| Compound | Space group | System | Functional | Volume per atom [Å3/atom] |
|---|---|---|---|---|
| HfZr3C3N | R3m | +0.8% biaxial strain in the (0001) plane | DFT-r2SCAN | 12.8 |
| orthorhombic PtIrSi2 | Pmn21 | (001) biaxial strain, ε = +1% | PET-OMat-S (machine-learned potential) | 15.1 |